* gallium selenide, atomically thin sheet: RPBE (remark: doubtful) hole conductivity effective mass (directional harmonic mean) 3.670 mₑ
* ordered ScAl0.5Ga0.5O3 in Cm: optB88-vdW (remark: doubtful) hole conductivity effective mass (directional harmonic mean) 2.362 mₑ
* SbTaCl8 in P2: PBE+D3(BJ) hole conductivity effective mass (directional harmonic mean) 1.801 mₑ
* hafnium tin sulfide HfSn3S8 in R-3m, -1.5% strain applied along the [1-100] axis: GGA-PBE hole conductivity effective mass (directional harmonic mean) 0.947 mₑ, ΔE vs. the undeformed cell 1.122 meV atom⁻¹, uniaxial stress (+ tensile, − compressive) -0.933 GPa
* ordered ScIn0.5Al0.5O3 in Cm: GGA-PBEsol hole conductivity effective mass (directional harmonic mean) 2.901 mₑ
* lutetium tantalate in P-4m2: LDA hole conductivity effective mass (directional harmonic mean) 1.424 mₑ
* ordered W0.75Mo0.25SSe in P3m1, -1% (0001) biaxial strain: GLLB-SC hole conductivity effective mass (directional harmonic mean) 0.834 mₑ
* CsLuC2O6 in C2/c, +2% strain applied along the [100] axis: r²SCAN (remark: doubtful) hole conductivity effective mass (directional harmonic mean) 2.963 mₑ
* AlB3N4 in Imm2, at 2 gigapascals: r2SCAN+D3(BJ)-ATM (remark: doubtful) hole conductivity effective mass (directional harmonic mean) 1.135 mₑ
* ordered Mg0.5Cd0.5S in R-3m, -2.4% strain applied along the [11-20] axis: GLLB-SC hole conductivity effective mass (directional harmonic mean) 0.802 mₑ
* magnesium scandium niobium oxide Mg2ScNbO6 in P4/mmm: GGA-PBE hole conductivity effective mass (directional harmonic mean) 1.783 mₑ
* ordered TiSn0.5Si0.5O4 in Pmmm, at 16 gigapascals: vdW-DF-C09 hole conductivity effective mass (directional harmonic mean) 1.725 mₑ